First-principles data

crystal	space group	system	functional	remark	result
O interstitial in an amorphous Ga-Zn mixed oxide (Ga:Zn = 5:1 by moles of metal)	-	site hosting a peroxide (O₂²⁻) unit at defect charge 0, one O lying 1.92 and 2.02 Å from two Ga atoms, the other 1.99 Å from Zn and 2.05 Å from Ga	DFT-HSE06	a learned potential made the glass; not checked against measurements, and a related check on crystals missed; the RPA puts such levels lower in energy; one site in one model	trap depth E_c − E_t (2-/0) 1.90 eV
α-Al2O3	R-3c	Ge on Al's site next to Hf on Al's site, charge -1, spin 1/2, about C3 symmetry, nucleus: Hf with 6 O at 2.00 to 2.17 Å, part of the defect, 2.7 Å from the atom with the most spin	DFT-HSE06	the isotropic part lacks core polarization	isotropic hyperfine coupling constant of ¹⁷⁷Hf 72.3 MHz; ¹⁷⁷Hf dipolar HFC A_dip (A∥ = A_iso + 2A_dip) 5.30 MHz
structurally distorted (100)-oriented cubic TaN with a bare surface	-	surface Ta atom (bonded to 5 N, and to S of the adsorbate; 0.1 Å below the adsorbate-free surface's top heavy atom) beside reacted SF4 (split into S (on Ta) and 4 × F (on Ta)), areal coverage of 0.65 per square nanometer	RPBE ΔSCF on r²SCAN+rVV10 geometries	its lab check passed, but had no case like this; the thin slab distorts; the surface is metastable, as it has a lower form; the slab is probably too thin, so it may be 0.4 eV off; other products may be lower	Ta 4f7/2 binding energy shift relative to the substrate peak 0.34 eV
a single Mg adatom on bare TaC(100)	-	-	transition-state theory on r²SCAN+rVV10	this method missed its lab check on barriers	hop frequency per pathway in the easiest direction at 25 °C 5.9e+07 s⁻¹; hop frequency per pathway in the easiest direction at 100 °C 4.9e+08 s⁻¹; hop frequency per pathway in the easiest direction at 250 °C 5.5e+09 s⁻¹; hop frequency per pathway in the easiest direction at 400 °C 2.1e+10 s⁻¹
alpha-GeSe	Pnma, No. 62	Cd_Ge center, chemical potentials referenced to the elemental phases	DFT-HSE06	not checked against measurements	defect formation energy at mid-gap -0.27 eV; q minimizing the formation energy E_f(q) at E_F = E_g/2 above the VBM 0.00 e; E_f(q = 0, E_F = E_VBM) -0.27 eV; E_f(q = -1, E_F = E_VBM) 0.89 eV; E_f(q = -2, E_F = E_VBM) 2.12 eV
amorphous In-Ga-Zn oxide (In:Ga:Zn = 3:2:1)	-	O atom (bonded to 3 In and 1 Zn; 3.76 Å from the defect) at interstitial H (charge -1; as a hydroxyl; nearest metals In at 2.4 Å, Zn at 2.4 Å, In at 2.5 Å, Ga at 2.6 Å and In at 3.1 Å)	DFT-r2SCAN	such values missed their lab check; a learned potential made the glass; metals trap two of the electrons, and in HSE06 such forms are almost never as stable as charge +1	¹⁷O QCC (C_Q) -3.47 MHz; EFG asymmetry parameter η 0.74
SiBr2N(CH3)2* dissociation to SiBrN(CH3)2* + Br* over Si-terminated HfSi(210) (lattice constants b < c < a)	-	-	optB88-vdW//rev-vdW-DF2	not checked against measurements; a bond is so stretched that an adsorbate may be little more than its pieces	ΔE_r (each adsorbed species calculated separately) -0.77 eV
amorphous oxide with a metal composition of In:Ga:Zn = 5:1:3	-	In atom (bonded to 5 O at 2.09 to 2.18 Å), defect-free, melt-quenched sample 5	LAK on r²SCAN geometries	such values missed their lab check, which had only other elements; a learned potential made the glass	¹¹⁵In quadrupolar coupling constant C_Q 240 MHz
wet-etch step in which aqueous HF cleaves the Si-H bond on silicon (modeled as the cluster SiH(SiH3)(OH)-H)	-	3 extra explicit H2O, [etchant] = 1 M, associative pathway	ωB97M-V/SMD//B3LYP-D4	this method missed its lab check	electronic energy of the reactant complex relative to the isolated reactants -28.8 kJ mol⁻¹; relative electronic energy of TS1 (Si–F formation and 2 H transfers, separated reactants taken as zero) -0.3 kJ mol⁻¹; relative electronic energy of the adduct intermediate (separated reactants set to zero) 0.8 kJ mol⁻¹; E_el(TS2, Si–H breaking and H transfer) − E_el(separated reactants) 20.9 kJ mol⁻¹; electronic energy of the post-reaction complex with respect to the separated reactants -104.2 kJ mol⁻¹
gas-phase dissociative electron attachment e⁻ + Sb(NEtMe)2(OH) → Sb(NEtMe)2 + OH⁻	-	-	PBE0-D3(BJ)//ωB97X-D3(BJ)	not checked against measurements	thermochemical reaction threshold ΔE(0 K) 1.95 eV
hexagonal GaN	-	Mn_Ga-V_N, charge +2, spin 3/2, about Cs symmetry, nucleus: Ga with 3 N at 1.89 to 1.90 Å, 3.48 Å from the atom with the most spin, mean of 2 alike	PBEsol on HSE06 geometries	may be spin-contaminated	⁶⁹Ga nuclear quadrupole coupling eQV_zz/h 80.1 MHz; net spin within the atom's Voronoi cell -0.105 electrons
Si2H6* + F* → SiH3SiH2* + HF* on Ir(211) (12.8 F/nm² precoverage)	-	1.09 nm² surface supercell	harmonic transition-state theory on rev-vdW-DF2	this method missed its lab check on clean surfaces' barriers; the layer rearranges into a higher form than its reference, and a lower one may exist; an adsorbed state may be short-lived; an adsorbate has partly split; an earlier saddle may be higher	log10 of the site-normalized backward rate constant in s⁻¹ at unit coverages, 300 °C -0.9